DFT results

We ran DD-PBE0 on HSE06 geometries on a nearest-neighbor Ca(Hf)–F(O) pair in m-HfO₂ (charge 0, spin 1/2, on the O site with 3 Hf at a mean 2.08 Å, about C1 symmetry, nucleus: Ca with 1 F at 2.23 Å and 6 O at 2.25 to 2.38 Å, part of the defect, 2.35 Å from the atom with the most spin) (remark: this charge is never the stable one) and found that its spin-up minus spin-down electron count in the atom's Voronoi cell is 0.015 electrons.

When Mn(Zr) in monoclinic O₂Zr (P2₁/c) (charge -2, spin 5/2, about C1 symmetry, nucleus: Mn with 7 O at 2.09 to 2.45 Å, part of the defect and with the most spin) is calculated with HSE06 hybrid DFT, the spin-up minus spin-down electron count in the atom's Voronoi cell is 4.663 electrons, the s contribution to the site's PAW-sphere spin magnetisation is 0.018 electrons, the atomic p spin population ρp (PAW sphere) is 0.021 electrons and the Nd↑ − Nd↓ in the atom's PAW sphere is 4.545 electrons.

When Ga on Si's site next to Ga on Si's site in 4H-SiC (P63mc) (4H polytype, charge -1, spin 1/2, on the hexagonal site of Si and the hexagonal site of Si, about Cs symmetry, nucleus: Si with 4 C at 1.82 to 1.90 Å, 1.82 Å from the atom with the most spin) is calculated with r2SCAN on HSE06 geometries, the spin-up minus spin-down electron count in the atom's Voronoi cell is 0.001 electrons.

When a nearest-neighbor Ga(Si)–Te(Si) pair in c-Si (charge 0, spin 1/2, about C3v symmetry, nucleus: Si with 4 Si at 2.35 to 2.36 Å, 5.77 Å from the atom with the most spin, mean of 3 alike) is calculated with r2SCAN on HSE06 geometries (remark: the cell is far too small for this state; sensitive to the k-mesh), the spin-up minus spin-down electron count in the atom's Voronoi cell is 0.004 electrons.

When N on O's site next to Zn on Sn's site in rutile SnO2 (P42/mnm) (charge +2, spin 1/2, about C1 symmetry, nucleus: Sn with 6 O at 2.03 to 2.21 Å, 3.06 Å from the atom with the most spin) is calculated with HSE06 hybrid DFT, the spin-up minus spin-down electron count in the atom's Voronoi cell is 0.009 electrons, the s contribution to the site's PAW-sphere spin magnetisation is 0.005 electrons, the atomic p spin population ρp (PAW sphere) is 0.005 electrons and the Nd↑ − Nd↓ in the atom's PAW sphere is 0.003 electrons.

We ran PBEsol on HSE06 geometries on a nearest-neighbor F(O)–Zn(Ga) pair in β-Ga₂O₃ (C2/m) (charge +1, spin 1/2, on the Ga site with 4 O at a mean 1.84 Å and the O site with 3 Ga at a mean 1.91 Å, about C1 symmetry, nucleus: Zn with 3 O at 1.86 to 1.96 Å and 1 F at 2.02 Å, part of the defect, 1.96 Å from the atom with the most spin) and found that its spin-up minus spin-down electron count in the atom's Voronoi cell is 0.010 electrons.

We ran r2SCAN on HSE06 geometries on a nearest-neighbor Ga(As)–Hᵢ pair in zinc-blende AsGa (F4̄3m) (charge 0, spin 1/2, about Cs symmetry, nucleus: As with 4 Ga at 2.44 to 2.47 Å, 3.95 Å from the atom with the most spin, mean of 2 alike) and found that its spin-up minus spin-down electron count in the atom's Voronoi cell is 0.038 electrons.

When a nearest-neighbor V(Ge)–Hᵢ pair in diamond-cubic Ge (Fd3̄m) (at the measured lattice, charge -2, spin 1/2, about Cs symmetry, nucleus: Ge with 4 Ge at 2.45 to 2.46 Å, 4.27 Å from the atom with the most spin, mean of 2 alike) is calculated with DD-PBE0 on HSE06 geometries (remark: probably depends on the cell's size; sensitive to the k-mesh), the spin-up minus spin-down electron count in the atom's Voronoi cell is 0.019 electrons.

We ran r2SCAN on HSE06 geometries on Cr(C) in C (Fd3̄m) (charge 0, spin 1, about Td symmetry, nucleus: C with 4 C at 1.54 to 1.55 Å, 4.38 Å from the atom with the most spin, mean of 12 alike) and found that its spin-up minus spin-down electron count in the atom's Voronoi cell is 0.000 electrons.

We ran PBEsol on HSE06 geometries on Ti on Ga's site in zinc-blende GaP (F-43m) (charge 0, spin 1/2, about D2 symmetry, nucleus: Ga with 4 P at 2.35 to 2.36 Å, 3.89 Å from the atom with the most spin, mean of 4 alike) (remark: another electronic state than HSE06's) and found that its spin-up minus spin-down electron count in the atom's Voronoi cell is 0.012 electrons.

We ran r2SCAN on HSE06 geometries on a nearest-neighbor Ga(Al)–Zr(Al) pair in wurtzite AlN (charge 0, spin 1/2, about Cs symmetry, nucleus: Zr with 5 N at 2.06 to 2.72 Å, part of the defect and with the most spin) and found that its spin-up minus spin-down electron count in the atom's Voronoi cell is 0.588 electrons.

We ran r2SCAN on HSE06 geometries on Sc(Hf) in hafnium zirconium oxide HfZrO₄ (Pc) (polar orthorhombic phase, Hf and Zr in alternate (001) planes, charge 0, spin 1/2, about C1 symmetry, nucleus: O with 1 Hf at 2.02 Å, 1 Zr at 2.12 Å and 1 Sc at 2.16 Å, 2.69 Å from the atom with the most spin) (remark: a lower, rearranged state exists) and found that its spin-up minus spin-down electron count in the atom's Voronoi cell is 0.066 electrons.

When Co(Ti) in anatase O₂Ti (charge -2, spin 3/2, about C2 symmetry, nucleus: Co with 6 O at 2.02 to 2.13 Å, part of the defect and with the most spin) is calculated with r2SCAN on HSE06 geometries, the spin-up minus spin-down electron count in the atom's Voronoi cell is 2.667 electrons.

We ran HSE06 hybrid DFT on Mn on Ga's site next to a vacancy of N in wurtzite GaN (P63mc) (charge -1, spin 2, about C1 symmetry, nucleus: Mn with 3 N at 2.10 to 2.14 Å, part of the defect and with the most spin) (remark: may be spin-contaminated) and found that its spin-up minus spin-down electron count in the atom's Voronoi cell is 4.295 electrons, its s contribution to the site's PAW-sphere spin magnetisation is 0.030 electrons, its atomic p spin population ρp (PAW sphere) is 0.052 electrons and its Nd↑ − Nd↓ in the atom's PAW sphere is 4.074 electrons.

We ran r2SCAN on HSE06 geometries on Mn on La's site in hexagonal La2O3 (P-3m1) (charge +1, spin 3/2, about Cs symmetry, nucleus: La with 7 O at 2.35 to 2.71 Å, 4.02 Å from the atom with the most spin, mean of 2 alike) (remark: this charge is never the stable one) and found that its spin-up minus spin-down electron count in the atom's Voronoi cell is 0.007 electrons.

We ran r2SCAN on HSE06 geometries on a nearest-neighbor P(Si)–V(Si) pair in hafnon (HfO₄Si) (charge 0, spin 1/2, about C1 symmetry, nucleus: O with 1 Si at 1.63 Å and 2 Hf at 2.13 to 2.23 Å, 2.66 Å from the atom with the most spin) and found that its spin-up minus spin-down electron count in the atom's Voronoi cell is 0.020 electrons.

When a nearest-neighbor V(In)–Hᵢ pair in cubic InP (F4̄3m) (charge -1, spin 1/2, about Cs symmetry, nucleus: P with 3 In at 2.51 to 2.53 Å, 4.04 Å from the atom with the most spin, mean of 2 alike) is calculated with PBEsol on HSE06 geometries, the spin-up minus spin-down electron count in the atom's Voronoi cell is 0.037 electrons.

When a nearest-neighbor Al(Si)–N(O) pair in sinoite (N₂OSi₂) (charge 0, spin 1, about C1 symmetry, nucleus: Si with 4 N at 1.69 to 1.75 Å, 1.75 Å from the atom with the most spin) is calculated with HSE06 hybrid DFT, the spin-up minus spin-down electron count in the atom's Voronoi cell is -0.005 electrons, the s contribution to the site's PAW-sphere spin magnetisation is -0.006 electrons, the atomic p spin population ρp (PAW sphere) is -0.017 electrons and the Nd↑ − Nd↓ in the atom's PAW sphere is 0.006 electrons.

When Pd(Si) in zinc-blende GeSi (an ordered alloy, charge +1, spin 1/2, about C3v symmetry, nucleus: Si with 4 Ge at 2.39 to 2.41 Å, 6.19 Å from the atom with the most spin, mean of 3 alike) is calculated with DD-PBE0 on HSE06 geometries (remark: sensitive to the k-mesh), the spin-up minus spin-down electron count in the atom's Voronoi cell is 0.033 electrons.